With HSE, we obtain for N_O defect near the interface between amorphous Al2O3 and the amorphous InGaZnO4 beneath it (distance to interface 2 = 2.7 Å, in a-InGaZnO4, nearest neighbors 1 × Ga, 2 × In, 1 × Zn) (remark: one site in one model; the defect moves or rebonds away from this site; not converged with the cell's size; an unsure charge correction; this method missed its lab check; includes rebonding) an ε_vert(+5→+4) − E_VBM(a-InGaZnO4) of 2.89 eV, an ionic relaxation energy in charge state +4 after a vertical transition from charge state +5 of 1.56 eV and a ΔQ = (Σ m_i ΔR_i²)^½ between charge states +5 and +4 of 7.0 amu^½ Å.